DFT-r2SCAN gives a-Ta-Si-La-O-N (cation ratio Ta:Si:La = 45:35:20, N/(N+O) = 0.16) (remark: a learned potential made the glass) a formation energy of -2.758 eV/atom.

r2SCAN+D3 predicts that a-Ga–Ge–Se (15 at.% Ga, 29 at.% Ge and 56 at.% Se) (remark: a learned potential made the glass) has a formation energy of -0.317 eV/atom.

r2SCAN+D3 predicts that a-Ge–Te–Se (16 at.% Ge, 40.3 at.% Te and 43.7 at.% Se) (remark: a learned potential made the glass) has a formation energy of -0.0251 eV/atom.

DFT-r2SCAN gives a-AlSrSiOx (Al:Sr:Si = 40.5:30:29.5) (remark: a learned potential made the glass) a formation energy of -3.155 eV/atom.

DFT-r2SCAN gives a-SiAlYOx (Si:Al:Y = 49.5:40.5:10) (remark: a learned potential made the glass) a formation energy of -3.072 eV/atom.

r2SCAN+D3 predicts that a-Ge–Te–Se (34 at.% Ge, 24.4 at.% Te and 41.6 at.% Se) (remark: a learned potential made the glass) has a formation energy of -0.0932 eV/atom.

r2SCAN+D3 gives amorphous Ge29As24S47 (remark: a learned potential made the glass) a formation energy of -0.138 eV/atom.

DFT-r2SCAN gives a-Si-Al-Sr-O-N (cation ratio Si:Al:Sr = 49.5:40.5:10, N/(N+O) = 0.3) (remark: a learned potential made the glass) a formation energy of -2.431 eV/atom.

r2SCAN+D3 gives a-Ga–Ge–As–Te–Se (10 at.% Ga, 11.5 at.% Ge, 24 at.% As, 34.9 at.% Te and 19.6 at.% Se) (remark: a learned potential made the glass) a formation energy of -0.0748 eV/atom.

r2SCAN+D3 gives a-Ga–S (15 at.% Ga and 85 at.% S) (remark: a learned potential made the glass) a formation energy of -0.150 eV/atom.

DFT-r2SCAN gives a-LaSiOx (La:Si = 65:35) (remark: a learned potential made the glass) a formation energy of -3.472 eV/atom.

r2SCAN+D3 predicts that a-Ga–As–S (15 at.% Ga, 44 at.% As and 41 at.% S) (remark: a learned potential made the glass) has a formation energy of -0.212 eV/atom.

DFT-r2SCAN gives a-TaAlLaSiOx (Ta:Al:La:Si = 44:31:20:5) (remark: a learned potential made the glass) a formation energy of -3.187 eV/atom.

r2SCAN+D3 predicts that amorphous As24Ge11.5S38.7Te25.8 (remark: a learned potential made the glass) has a formation energy of -0.0651 eV/atom.

DFT-r2SCAN predicts that a-SiAlLaOx (Si:Al:La = 49:31:20) (remark: a learned potential made the glass) has a formation energy of -3.143 eV/atom.

DFT-r2SCAN predicts that amorphous Si56La44 oxide (remark: a learned potential made the glass) has a formation energy of -3.289 eV/atom.

DFT-r2SCAN predicts that amorphous Si35Mg29Ta24Al12 oxide (remark: a learned potential made the glass) has a formation energy of -2.954 eV/atom.

DFT-r2SCAN predicts that a-Si-Ta-La-O-N (cation ratio Si:Ta:La = 45:45:10, N/(N+O) = 0.34) (remark: a learned potential made the glass) has a formation energy of -2.288 eV/atom.

DFT-r2SCAN gives a-Mg-Si-O-N (cation ratio Mg:Si = 50:50, N/(N+O) = 0.16) (remark: a learned potential made the glass) a formation energy of -2.602 eV/atom.

DFT-r2SCAN gives a-Si-La-O-N (cation ratio Si:La = 80:20, N/(N+O) = 0.3) (remark: a learned potential made the glass) a formation energy of -2.455 eV/atom.

r2SCAN+D3 gives a-Ge–Si–S (18 at.% Ge, 20 at.% Si and 62 at.% S) (remark: a learned potential made the glass) a formation energy of -0.481 eV/atom.

DFT-r2SCAN gives amorphous silicon magnesium oxide (Mg/(Si+Mg) = 0.21) (remark: a learned potential made the glass) a formation energy of -2.892 eV/atom.

r2SCAN+D3 gives a-Si–S (18 at.% Si and 82 at.% S) (remark: a learned potential made the glass) a formation energy of -0.312 eV/atom.

DFT-r2SCAN predicts that a-AlLaTaSiOx (Al:La:Ta:Si = 56:20:18:6) (remark: a learned potential made the glass) has a formation energy of -3.23 eV/atom.